We ran DFT-r2SCAN on LaAuZn2Si (#44) (-1.2% uniaxial strain along [100]) and found that its a-axis length is 4.215 Å, its lattice constant b is 4.297 Å, its c-axis lattice parameter is 10.63 Å, its ρ_calc is 8.534 g/cm³, its average nearest-neighbor distance is 2.639 Å and its shortest Au–X distance (X in the first shell) is 2.537 Å.